Simulation summary

formula  symmetry  system  theory  remark  E_surf [J/m^2]
(10-10) Ru3ScSn2 surface  P-3m1, no. 164  thickness t = 11.7 Å  HSE06 hybrid DFT  doubtful: it includes the strain energy of another functional's geometry  2.28
(010) CaPb2Te3 surface  Immm, no. 71  thickness t = 12.8 Å  r2SCAN+rVV10  -  0.35
(100) Ag2GaSiSr surface  I4mm, no. 107  thickness t = 6.7 Å  r2SCAN meta-GGA  -  0.98
(10-10) Ag2AlBa surface  P63/mmc, no. 194  thickness t = 11.9 Å  r2SCAN meta-GGA  -  0.90
(110) B2 AlY surface  -  thickness t = 12.6 Å  GGA-PBEsol  -  1.26
(101) Br2Cl4K2Mn surface  I4/mmm, no. 139  thickness t = 17.0 Å  HISS  doubtful: it includes the strain energy of another functional's geometry  0.06
(100) Ge6Ir4Y surface  I-42m, no. 121  thickness t = 9.9 Å  HISS  doubtful: it includes the strain energy of another functional's geometry  2.05
(001) Cl6K2Pu surface  C2/m, no. 12  thickness t = 12.0 Å  LDA+U  doubtful: it includes the strain energy of another functional's geometry  0.10